{"formula": "monoclinic Ga4Te2SeS", "sg": "Cm", "xc": "PBE+D3(BJ)", "polycrystalline transverse sound velocity [km/s]": 1.853, "Debye temperature ΘD from the average sound velocity [K]": 205.7}